First-principles data

At the ωB97M(2)//PBE0-D3(BJ) level, the gas-phase reaction In(NMe2)(OH)2 → In(OH)2 + NMe2 (remark: not checked against measurements) shows a DH_298 (bond dissociation enthalpy) of 230.2 kJ/mol.
At the PBE0-D3(BJ) level, the gas-phase reaction Fe(EtCp)2 → Fe(EtCp) + EtCp (remark: not checked against measurements; a ground state's spin is unsure) shows a DH_298 (bond dissociation enthalpy) of 381.3 kJ/mol and a reaction entropy at 298 K and 1 bar of 247 J/(mol K).
According to r²SCAN-D4//PBE0-D3(BJ), the gas-phase reaction TeCl(OSiMe3) → TeCl + OSiMe3 (remark: not checked against measurements; spin-orbit coupling is treated only roughly) has a DH_298 (bond dissociation enthalpy) of 261.1 kJ/mol.
At the CCSD(T)//PBE0-D3(BJ) level, the gas-phase reaction NbBr5 → NbBr4 + Br (remark: not checked against measurements) shows a DH_298 (bond dissociation enthalpy) of 207.6 kJ/mol.
At the PBE0-D3(BJ) level, the gas-phase reaction NbI3 → NbI2 + I (remark: not checked against measurements) shows a DH_298 (bond dissociation enthalpy) of 284.0 kJ/mol and a reaction entropy at 298 K and 1 bar of 120 J/(mol K).
At the CCSD(T)//PBE0-D3(BJ) level, the gas-phase reaction MoEt4 → MoEt3 + Et shows a DH_298 (bond dissociation enthalpy) of 248.6 kJ/mol.
According to ωB97M(2)//PBE0-D3(BJ), the gas-phase reaction CF2Cl2 → CFCl2 + F has a DH_298 (bond dissociation enthalpy) of 477.2 kJ/mol.
At the PBE0-D3(BJ) level, the gas-phase reaction Ta(iBu)Cl4 → TaCl4 + iBu shows a DH_298 (bond dissociation enthalpy) of 211.7 kJ/mol and a reaction entropy at 298 K and 1 bar of 195 J/(mol K).
According to ωB97M-V//PBE0-D3(BJ), the gas-phase reaction AuMe(C2H4) → AuMe + C2H4 (remark: this method missed its lab check) has a DH_298 (bond dissociation enthalpy) of 115.8 kJ/mol, a ΔG_r at 298 K and 1 bar of 76 kJ/mol, a ΔG_r at 500 K and 1 bar of 48 kJ/mol and a ΔG_r at 700 K and 1 bar of 21 kJ/mol.
At the PBE0-D3(BJ) level, the gas-phase reaction POCl3 → POCl2 + Cl shows a DH_298 (bond dissociation enthalpy) of 354.2 kJ/mol and a reaction entropy at 298 K and 1 bar of 154 J/(mol K).
At the ωB97M-V//PBE0-D3(BJ) level, the gas-phase reaction TiCp2Cl2 → TiCp2Cl + Cl (remark: unsure, as CCSD(T) disagrees) shows a DH_298 (bond dissociation enthalpy) of 287.8 kJ/mol, a ΔG_r at 298 K and 1 bar of 243 kJ/mol, a ΔG_r at 500 K and 1 bar of 213 kJ/mol and a ΔG_r at 700 K and 1 bar of 183 kJ/mol.
At the ωB97M(2)//PBE0-D3(BJ) level, the gas-phase reaction V(NtBu)(NEtMe)3 → V(NtBu)(NEtMe)2 + NEtMe (remark: not checked against measurements; far from the other functionals) shows a DH_298 (bond dissociation enthalpy) of 325.4 kJ/mol.
According to ωB97M-V//PBE0-D3(BJ), the gas-phase reaction Sn(NH2)2 → Sn(NH2) + NH2 (remark: not checked against measurements) has a DH_298 (bond dissociation enthalpy) of 317.3 kJ/mol, a ΔG_r at 298 K and 1 bar of 274 kJ/mol, a ΔG_r at 500 K and 1 bar of 245 kJ/mol and a ΔG_r at 700 K and 1 bar of 217 kJ/mol.
At the ωB97M-V//PBE0-D3(BJ) level, the gas-phase reaction ReCp(CO)2(py) → ReCp(CO)2 + pyridine (py: pyridine) (remark: not checked against measurements) shows a DH_298 (bond dissociation enthalpy) of 181.4 kJ/mol, a ΔG_r at 298 K and 1 bar of 131 kJ/mol, a ΔG_r at 500 K and 1 bar of 95 kJ/mol and a ΔG_r at 700 K and 1 bar of 59 kJ/mol.
According to ωB97M-V//PBE0-D3(BJ), the gas-phase reaction SnMe3(dmp) → SnMe3 + dmp (dmp: 3-dimethylaminopropyl) (remark: not checked against measurements) has a DH_298 (bond dissociation enthalpy) of 288.6 kJ/mol, a ΔG_r at 298 K and 1 bar of 226 kJ/mol, a ΔG_r at 500 K and 1 bar of 183 kJ/mol and a ΔG_r at 700 K and 1 bar of 140 kJ/mol.
At the CCSD(T)//PBE0-D3(BJ) level, the gas-phase reaction ZrF4(NMe3) → ZrF4 + NMe3 (remark: not checked against measurements) shows a DH_298 (bond dissociation enthalpy) of 118.5 kJ/mol.
According to ωB97M(2)//PBE0-D3(BJ), the gas-phase reaction In(dmamp) → In + dmamp (dmamp: 1-dimethylamino-2-methyl-2-propoxo) (remark: not checked against measurements; spin-orbit coupling is treated only roughly) has a DH_298 (bond dissociation enthalpy) of 378.8 kJ/mol.
According to ωB97M(2)//PBE0-D3(BJ), the gas-phase reaction Zr(NMe2)3(SH) → Zr(NMe2)3 + SH (remark: not checked against measurements) has a DH_298 (bond dissociation enthalpy) of 405.7 kJ/mol.
According to ωB97M(2)//PBE0-D3(BJ), the gas-phase reaction GaMe2(GeH3) → GaMe2 + GeH3 (remark: not checked against measurements) has a DH_298 (bond dissociation enthalpy) of 284.0 kJ/mol.
At the r²SCAN-D4//PBE0-D3(BJ) level, the gas-phase reaction Hf(SMe)4 → Hf(SMe)3 + SMe (remark: not checked against measurements) shows a DH_298 (bond dissociation enthalpy) of 372.8 kJ/mol.
According to ωB97M-V//PBE0-D3(BJ), the gas-phase reaction Si(OMe)3(O2CH) → Si(OMe)3 + O2CH (remark: not checked against measurements) has a DH_298 (bond dissociation enthalpy) of 544.5 kJ/mol, a ΔG_r at 298 K and 1 bar of 491 kJ/mol, a ΔG_r at 500 K and 1 bar of 454 kJ/mol and a ΔG_r at 700 K and 1 bar of 416 kJ/mol.
According to ωB97M-V//PBE0-D3(BJ), the gas-phase reaction InCl2(OH) → InCl2 + OH (remark: not checked against measurements) has a DH_298 (bond dissociation enthalpy) of 342.8 kJ/mol, a ΔG_r at 298 K and 1 bar of 299 kJ/mol, a ΔG_r at 500 K and 1 bar of 269 kJ/mol and a ΔG_r at 700 K and 1 bar of 239 kJ/mol.
At the PBE0-D3(BJ) level, the gas-phase reaction Ir(C5Me5)(CO)2 → Ir(C5Me5)(CO) + CO (remark: not checked against measurements; a ground state's spin is unsure) shows a DH_298 (bond dissociation enthalpy) of 291.6 kJ/mol and a reaction entropy at 298 K and 1 bar of 179 J/(mol K).
According to ωB97M(2)//PBE0-D3(BJ), the gas-phase reaction InMe2(CF3) → InMe2 + CF3 (remark: not checked against measurements) has a DH_298 (bond dissociation enthalpy) of 276.0 kJ/mol.
At the ωB97M-V//PBE0-D3(BJ) level, the gas-phase reaction SnCl3(NHMe) → SnCl3 + NHMe (remark: not checked against measurements) shows a DH_298 (bond dissociation enthalpy) of 267.1 kJ/mol, a ΔG_r at 298 K and 1 bar of 217 kJ/mol, a ΔG_r at 500 K and 1 bar of 182 kJ/mol and a ΔG_r at 700 K and 1 bar of 147 kJ/mol.
According to r²SCAN-D4//PBE0-D3(BJ), the gas-phase reaction GaEt3(SMe2) → GaEt3 + Me2S (remark: this method missed its lab check) has a DH_298 (bond dissociation enthalpy) of 59.3 kJ/mol.
At the CCSD(T)//PBE0-D3(BJ) level, the gas-phase reaction SiH3(NC4H8) → SiH3 + NC4H8 (NC4H8: pyrrolidino) (remark: not checked against measurements) shows a DH_298 (bond dissociation enthalpy) of 369.4 kJ/mol.
At the PBE0-D3(BJ) level, the gas-phase reaction MoCpEt(CO)3 → MoCpEt(CO)2 + CO (remark: this method missed its lab check) shows a DH_298 (bond dissociation enthalpy) of 111.1 kJ/mol and a reaction entropy at 298 K and 1 bar of 153 J/(mol K).
At the ωB97M-V//PBE0-D3(BJ) level, the gas-phase reaction GaMe2(NH2) → GaMe(NH2) + Me (remark: not checked against measurements) shows a DH_298 (bond dissociation enthalpy) of 322.6 kJ/mol, a ΔG_r at 298 K and 1 bar of 275 kJ/mol, a ΔG_r at 500 K and 1 bar of 242 kJ/mol and a ΔG_r at 700 K and 1 bar of 208 kJ/mol.
According to PBE0-D3(BJ), the gas-phase reaction Ti(vinyl)4 → Ti(vinyl)3 + vinyl (remark: not checked against measurements) has a DH_298 (bond dissociation enthalpy) of 243.6 kJ/mol and a reaction entropy at 298 K and 1 bar of 146 J/(mol K).
At the PBE0-D3(BJ) level, the gas-phase reaction GeH2 → GeH + H shows a DH_298 (bond dissociation enthalpy) of 277.9 kJ/mol and a reaction entropy at 298 K and 1 bar of 100 J/(mol K).
At the ωB97M(2)//PBE0-D3(BJ) level, the gas-phase reaction ZrFCl3 → ZrFCl2 + Cl (remark: not checked against measurements) shows a DH_298 (bond dissociation enthalpy) of 477.7 kJ/mol.